We ran PBE on HfZrSi2O8 (P2) and found that its atomic volume is 11.4 Å³/atom.
When C40 HfSn₂ is calculated with r2SCAN, the electronic DOS in a window of about ±0.2 eV centered on the Fermi energy is 0.382 states/eV per atom.
When ZrTiVN (P6̄m2) (-2% isotropic strain within the (0001) plane) is calculated with PET-OMAD-S (machine-learned potential), the atomic volume is 13.6 Å³/atom.
We ran r2SCAN on Zr₃Sn₃N₈ (R3) and found that its ρ_calc is 5.663 g/cc, its mean NN distance is 2.055 Å, its a is 10.69 Å, its cell length c is 6.600 Å and its mean distance d_avg of the 4 nearest atoms from the Sn site is 2.062 Å.
We ran r²SCAN+rVV10 on Na₂TaNbO₆ (R3̄) ([0001] axis strained uniaxially by -2%) (remark: doubtful) and found that its hole effective mass (harmonic mean over directions) is 3.522 m_e.
When a sheet of ReSSe (on the lattice of WSSe) is calculated with PBE (remark: doubtful), the WF is 4.01 eV.
When SnGe₂O₆ (C222) is calculated with RPBE+D3, the calculated band gap Eg is 2.71 eV.
When Sr2LaNbO6 (Pmm2) is calculated with PBE, the calculated Eg (direct) is 2.802 eV.